Calculated properties

DFT-r2SCAN gives orthorhombic Rh5Pd [Cmmm, orthorhombic] a width of hyperbolic range of 0.00 eV and a mean interband ε2 from 800 to 2500 nm of 82. DFT-r2SCAN predicts that YPdZnSi2 [I-4m2] has a width of hyperbolic range of 0.00 eV and a mean interband ε2 from 800 to 2500 nm of 22.